Simulation summary

| Compound | Symmetry | Case | experiment | Theory | ΔHf [eV/atom] |
|---|---|---|---|---|---|
| orthorhombic Rh5Pb3 | Pbam | - | - | r²SCAN | 0.0 |
| Mg16Sn15GeP32 | I-4 | - | - | r2SCANh | -0.4 |
| tetragonal Fe3Co5 | P4/mmm | - | - | r²SCAN | -0.2 |
| cubic MnCu4Sn | F-43m | - | - | r²SCAN | 0.0 |
| orthorhombic MnIr5 | Cmmm | - | - | r²SCAN | -0.2 |
| triclinic Ca8La8Mn7Fe8TiO48 | P1 | - | - | r2SCAN+U | -2.8 |
| orthorhombic Ti3S | Cmcm | - | - | r²SCAN | -0.9 |
| triclinic MgTaO4 | P-1 | - | - | r2SCAN+rVV10 | -2.8 |
| monoclinic Sr4TmO(BO3)3 | Cm | - | - | r2SCAN+rVV10 | -3.2 |
| rhombohedral Ba4MnRe2O12 | R-3m | - | - | r²SCAN | -2.6 |
| trigonal ordered Rb0.5K1.5SeO3 | P-3 | - | - | r2SCAN+rVV10 | -1.6 |
| TaSbO4 | Pna21 | no spin | - | HSE06 | -2.3 |
| Ti2Ga3Al | Cmmm | - | - | r²SCAN | -0.5 |
| tetragonal W4Cr5 | I4/mmm | - | - | LDA | 0.1 |
| monoclinic ZnVO3 | C2/c | - | - | r2SCAN+U | -2.1 |
| orthorhombic AgInSeS | I212121 | - | - | r2SCAN+rVV10 | -0.5 |
| rock-salt BaO | Fm-3m | - | formation enthalpy = -554 kJ/mol, or -2.87 eV/atom (298 K) | r2SCAN0 | -2.8 |
| monoclinic Li5Ni7O12 | C2 | - | - | r²SCAN | -1.5 |
| triclinic Ag8Zn3Sc4VF28 | P-1 | - | - | r2SCANh | -2.8 |
| rhombohedral ordered Ga1.9375Al0.0625O3 | R3 | - | - | B3LYP | -2.0 |
| monoclinic Ca16Bi31AsO64 | Cm | - | - | r2SCAN+rVV10 | -1.9 |
| rhombohedral HfHS | R-3m | - | - | r2SCAN+rVV10 | -1.2 |
| NbRhGe | Pnma | - | - | r2SCAN+rVV10 | -0.7 |
| tetragonal La2MgO2Se2 | P-4m2 | - | - | HSE06 | -2.7 |